Calculated properties

With PBEsol, we obtain for GaAlN2 (R3m) (-0.75% uniaxial strain along [11-20]) a volume of 10.9 Å^3/atom.